Simulation summary

According to r²SCAN, the Mn_Sn defect in stannite-type Cu2HgSnTe4 (1 of 4 replaced) has a lattice constant a of 6.216 Å, a lattice constant c of 12.35 Å, a mean distance from the doped site to its 4 nearest neighbours of 2.682 Å and a change in volume per atom of -1.531 %.
According to r²SCAN, a neutral C vacancy (next to 3 Hf and 3 Ta) in Hf5Ta2C7 (space group P-1) (28-atom cell, from the pure elements) has a defect formation energy of 1.49 eV.
According to r²SCAN, the (11-20) surface of CoNi2Cu (space group R-3m) (4.9 Å film) has a calculated band gap of 0.00 eV.
According to PBEsol, the neutral Sn_Ag defect in La-Ag-Sn compound LaAg2Sn2 (space group I4/mmm) (25-atom supercell, referenced to the pure elements) has a defect formation energy of 1.05 eV.
At the r²SCAN level, a (001) film of Y5GeTe4 (about 9 Å thick) shows a calculated band gap of 0.00 eV.
At the r²SCAN level, the Ni_Pd defect in lanthanum palladium arsenide (La2PdAs2) (space group P6_3/mmc) (1 of 6 replaced) shows a density of states within about 0.4 eV of the Fermi level of 0.227 states/eV per atom.
At the PBEsol level, GaAlPSb (space group Pm) shows a calculated widest gap near the Fermi level of 0.315 eV and a calculated gap between filled and empty levels of 0.315 eV.
According to HSE06, the Y_Ca defect (next to 4 Ca and 12 Pt) in Ca-La-Pt compound Ca3LaPt8 (space group Cm) (1 of 9 replaced) has a density of states within about 0.4 eV of the Fermi level of 0.503 states/eV per atom.
At the rVV10 level, a 2D form of hafnium zirconium niobium sulfide (Hf2ZrNbS8) (space group Pm) (1 ML) shows a work function of 5.58 eV.
At the r²SCAN level, the (101) face of Hf-Mn-Pd compound Hf3Mn2Pd (space group P4/mmm) (slab thickness = 9.0 Å) shows a work function of 3.56 eV.
According to HSE06, the neutral Si_Rh defect in zirconium rhodium silicide (Zr2Rh3Si) (space group R-3m) (24-atom supercell, referenced to the pure elements) (remark: doubtful: it includes the strain energy of another functional's geometry) has a defect formation energy of 0.70 eV.
At the HSEsol level, the (11-20) face of uranium bismuth oxide (UBi2O6) (space group P-3m1) (slab thickness = 5.8 Å) shows a calculated band gap of 3.53 eV.